Formula & Symmetry & System & Method & Remark & Result \\
\hline
gaseous ZrC14H28O5 in the saturated vapor over solid Zr2(acac)2(OiPr)6 & - & molecular solid crystallizing in P-1, primitive cell containing 1 formula unit & r²SCAN+rVV10//rev-vdW-DF2 & the same calculation in rev-vdW-DF2 missed its lab check on differences between like compounds; melting and decomposition are ignored; the volume may be wrong, to judge by measurements & yi at T_sat(1 Torr) 0.0011 \\
CdSe & P63mc & Zn on Cd's site at the I2 stacking fault on (0001), charge 0 & PBEsol on rescaled r²SCAN geometries (VASP) & not checked against measurements & segregation energy at the site closest to the fault plane (negative = bound) -0.005 eV; E_seg at the most stable site near the fault, negative for binding -0.008 eV \\
bare SnO2(110) in the rutile structure & - & ordered monolayer of the carboxylic acid C5H10O2 (R-COOH → RCOO* + H*, R = butyl, H* on a surface anion), coverage 3.11 molecules nm⁻², 2 per surface cell & r²SCAN+rVV10 on rev-vdW-DF2 geometries & not checked against measurements; sensitive to the slab's thickness & reaction energy per molecule relative to the uncoated surface and gas-phase molecules (negative = favorable) -2.96 eV \\
reaction of HfCl4 with HBr to form HfBrCl3 and HCl in the gas phase & - & - & ωB97M-V//ωB97X-D3(BJ) & this method missed its lab check on transition metals' reaction enthalpies & heat of reaction ΔH at 298 K 2.5 kJ mol⁻¹; ΔG of reaction at 100 °C and 1 bar -0.6 kJ mol⁻¹; ΔG of reaction at 200 °C and 1 bar -1.2 kJ mol⁻¹; ΔG of reaction at 300 °C and 1 bar -1.8 kJ mol⁻¹; ΔG of reaction at 400 °C and 1 bar -2.4 kJ mol⁻¹ \\
one Pb atom on a free-standing 1H-WSe2 sheet with an O impurity on one Se site of the upper surface & - & adsorbed from above, 81-atom sheet supercell & r²SCAN+rVV10 & - & E_HOMO − E_vac (atom side) -4.05 eV; E_LUMO vs. vacuum level on the side with the atom -3.61 eV \\
amorphous SiO2 with a surface Si-CH3 density of 4.1 nm⁻² & - & N atom (bonded to O and Si of the surface) of adsorbed atomic N, adsorption density 0.69 nm⁻² & HSE06 ΔSCF on r²SCAN+rVV10 geometries & not checked against measurements; one small patch, and a learned potential made the glass; at best metastable, as a reacted form is lower; a bond of the surface opens; less sure, as electrons probably drifted into a level that the hole pulls down; about the mean of a spin-split line & N 1s core-level shift with respect to N bound to 3 H atoms in gaseous NH3 -0.58 eV \\
the reaction Pt(CH3)2(CO)2* → Pt(CH3)(CO)2* + CH3* on Si-terminated PtSi(011) (axes b < a < c) precovered with 2.5 H per nm² & - & 1.58 nm² cell & optB88-vdW//rev-vdW-DF2 & the same calculation in rev-vdW-DF2 missed its lab check on clean surfaces' barriers & apparent activation energy relative to the gas-phase reactant -1.20 eV; transition-state destabilisation relative to the clean surface, both energies referenced to the gas (positive = less stable) -0.11 eV \\
amorphous Ga2O3 & - & O atom (bonded to 3 Ga at 1.85 to 1.92 Å), quenched sample no. 8, free of defects & r2SCAN & such values missed their lab check; a learned potential made the glass & electric quadrupole coupling constant C_Q of the O-17 nucleus 4.60 MHz; EFG asymmetry parameter η 0.30 \\
AlN(10-10), with one NH2 on each top Al and one H on each top N & - & reaction N-H* + N-Ti(NH2)3* → (N)2Ti(NH2)2* + NH3 (condensation; following N-H* + TiCl4 → N-TiCl3* + HCl and then N-TiCl3* + NH3 → N-TiCl2(NH2)* + HCl and then N-TiCl2(NH2)* + NH3 → N-TiCl(NH2)2* + HCl and then N-TiCl(NH2)2* + NH3 → N-Ti(NH2)3* + HCl; the grafted Ti is bonded to one NH and one NH2 of the surface), 0.93 nm² cell & RPBE//r²SCAN+rVV10 & not checked against measurements; the path ends above the lowest product, and the step's own rise may be far lower & largest energy rise from any state to any later state along the reaction coordinate, including product desorption 0.72 eV \\
molybdenum & No. 229 & cleavage through a sheet of Pb on Mo sites in the (100) plane, 1 Pb per 4 primitive in-plane unit cells (planar density 2.52 × 10¹⁴ cm⁻²), electrically neutral cell, fracture plane between layers initially 1.58 Å apart & PBEsol on rescaled r²SCAN geometries & not checked against measurements; may be of another magnetic state & energy per unit cross-sectional area to cleave into two relaxed surfaces 5.35 J/m² \\
amorphous In-Ga-Zn-O (In:Ga:Zn = 2:1:3) & - & In atom (neighbours O at 2.06, 2.07, 2.24, 2.25 and 2.42 Å; H at 1.95 Å; nearest metal In at 3.12 Å; 1.95 Å from the defect) at an O vacancy holding two H (charge +2; as one H on metal and a hydroxyl; the missing O was bonded to 2 In and 2 Zn; nearest metals In at 2.1 Å, In at 2.2 Å, Zn at 2.6 Å, Zn at 3.1 Å and Zn at 3.2 Å) & LAK on r²SCAN geometries & such values missed their lab check, which had only other elements; a learned potential made the glass & ¹¹⁵In NQCC (C_Q) 275 MHz; EFG asymmetry parameter η 0.26 \\
the aqueous cleavage of the Si-N bond of Si(CH3)(NH2)2-NHSiH3 (a cluster model of SiCN) by water (helped by NH3) & - & 3 further explicit waters, etchant at 1 mol/L, associative path & ωB97M-V/C-PCM//B3LYP-D4 & this method missed its lab check; the change with temperature is unreliable; ωB97M-V's Si-N barriers are far below those from measured etch rates & decadic logarithm of the Eyring–Polanyi rate per bond in s⁻¹ at 80 °C with etchant at 1 mol dm⁻³ -1.8 \\
dissociation of adsorbed Ta(N(CH3)2)4(NH3) into adsorbed Ta(N(CH3)2)3(NH3) and adsorbed N(CH3)2 on N-terminated ε-TaN(10-11) & - & - & RPBE//rev-vdW-DF2 & this method puts whole depositions too far uphill & energy of reaction with all species adsorbed separately -2.52 eV \\
reaction Ru(cymene)(chd)* → Ru(cymene)* + chd* on Ru(10-15) precovered with 5.9 CO per nm² & - & 1.69 nm² cell, chd: 1,3-cyclohexadiene, cymene: p-cymene & rev-vdW-DF2 & this method missed its lab check on clean surfaces' barriers; an adsorbate's ring lies on the surface, and has nearly left its metal & transition-state energy relative to the adsorbed reactant 0.50 eV \\
additional S atom in a-W2N & - & single-cell result, most stable binding site, local environment W 2.31, 2.37, 2.46, 2.47, 2.53 Å & r2SCAN & a most stable site has a host atom moved to another place, and a lower one may have been missed; a learned potential made the glass & lowest of the three normal-mode frequencies of sulfur in a rigid host 270 1/cm; ν2 of S (fixed host, ν1 ≤ ν2 ≤ ν3) 394 1/cm; ω_max of the three S vibrational modes in the frozen-host approximation 460 1/cm \\
Zn4SeS3 & P-43m & interstitial O, an ordered alloy, in the growth that favours it most, with chemical potentials relative to the elements of -1.85 eV for O & r²SCAN with HSE06 band edges & a lower state may be missing; not checked against measurements & defect formation energy at the valence band maximum (q = +2) 1.68 eV; defect formation energy at the valence band maximum (q = +1) 1.58 eV; defect formation energy at the valence band maximum (q = 0) 1.97 eV; defect formation energy at the valence band maximum (q = -2) 5.54 eV; midgap formation energy 1.97 eV \\